O vacancy with added 2 H near the interface of Al-doped HfO2/SiO2 on Si(001), 0.5 Å into the amorphous SiO2 from interface 2, the first interface of SiO2 with HfO2 / HSE06 (remark: one site in one model; one charge is only metastable; the passivant doesn't stay bonded at the defect; this method missed its lab check) / +2/0 CTL with respect to the VBM of Si -0.36 eV
interstitial O in the HfO2/Si(001) interface region, 6.5 Å into the amorphous HfO2 from interface 1, the upper (001) face of Si against HfO2, bonded to 3 Hf + 1 O at charge 0, bonded to 3 Hf at charge -2 / HSE06 (remark: one site in one model; one charge is only metastable; includes a wider rearrangement of the stack; its depth differs with its charge; this method missed its lab check) / 0/-2 CTL with respect to the VBM of Si -0.97 eV / E_CBM(Si) − ε(0/-2) 2.10 eV / 0/-2 CTL referenced to the VBM of amorphous HfO2 1.43 eV / E_C − E_t (0/-2, a-HfO2) 4.13 eV